Q: What does rigid-ion Morse (force field) give for orthorhombic Ba3O7Ti2 (Imm2) (remark: doubtful)?
A: The volume is 14.3 Å³ per atom.

Task: estimate the BEEF-vdW result for PtTaCl6 (C2/m) (remark: doubtful: it includes the strain energy of another functional's geometry).
Answer: formation energy -0.96 eV per atom

Task: estimate the DFT (PBEsol) result for chalcopyrite CdP2Sn (I-42d) (+5.4% shear, axes [110] and [001]) (remark: doubtful: the gap is so narrow that the bands may be inverted).
Answer: hole mass (harmonic mean over directions) 0.076 m_e

Task: estimate the DFT (PBEsol) result for trigonal Ce2H2STe (P-3m1).
Answer: spin polarisation near the Fermi level 88.39 % and largest spin moment on one atom 0.801 μB

Q: What does DFT (PBEsol) give for tetragonal Ga7NP6 (I-4m2)?
A: The hole mass (harmonic mean over directions) is 0.209 m_e.

Q: What does DFT (r2SCAN) give for tetragonal FeMgPd6 (P4/mmm)?
A: The theoretical band gap is 0.00 eV.

Task: estimate the DFT (r2SCAN) result for orthorhombic HgInLaS3 (Cmcm) (-1% [100] uniaxial strain).
Answer: longest distance from In to its first shell of neighbours 3.204 Å and mean transverse strain 0.270 %

Task: estimate the PET-MAD-S 1.6 (machine-learned potential) result for Zn3Hg2S4Te (Imm2) (-0.8% biaxial strain in the (001) plane).
Answer: energy relative to the unstrained cell 0.549 meV/atom and mean in-plane stress, positive in tension -0.481 GPa

Q: What does r²SCAN+rVV10 give for monoclinic F2H18N2PdSn6 (C2/m) (pressure: 6 GPa)?
A: The theoretical smallest direct gap is 1.897 eV.

Task: estimate the r²SCAN+D3(BJ) result for trigonal HfSSe5V2 (P3m1) (keeping the HfZr2SSe5 lattice).
Answer: magnetic moment 0.24 μB per atom

Task: estimate the hybrid DFT (HSE06) result for tetragonal AgAl3P2Se2 (P-4m2) (keeping the AgAl3As2Se2 lattice).
Answer: mean distance to the nearest neighbour 2.460 Å and mean distance from the P site to its 4 nearest neighbours 2.413 Å

Q: What does hybrid DFT (HSE06) give for cubic AlCuPtTi (F-43m)?
A: The volume is 14.3 Å³ per atom.

Q: What does DFT (PBEsol) give for tetragonal Co5Fe3Pt2 (P4/mmm)?
A: The formation energy is -0.02 eV per atom.

Task: estimate the r²SCAN+D3(BJ) result for tetragonal H2O2Te (P4/mmm) (remark: doubtful: two programs disagree under rev-vdW-DF2).
Answer: lattice constant c 6.738 Å

Task: estimate the DFT (r2SCAN) result for cubic Ir2MnSn (Fm-3m) (remark: without LO-TO splitting).
Answer: highest zone-center phonon 223 cm⁻¹

Q: What does DFT (PBEsol) give for tetragonal KOS2V2 (P4/mmm)?
A: The lattice constant a is 3.866 Å, the lattice constant c is 6.892 Å, the density is 3.564 g/cm³, the mean distance to the nearest neighbour is 2.349 Å, the shortest distance from K to its first shell of neighbours is 3.318 Å and the longest distance from K to its first shell of neighbours is 3.951 Å.